DFT-r2SCAN predicts that interstitial He in Sc3GeN2 (P63/mmc) has a binding energy of one added He atom of -2.26 eV, a volume that one added He atom takes up of 7.6 Å³ and a change of the cell's net moment with one He atom added of 0.00 μB.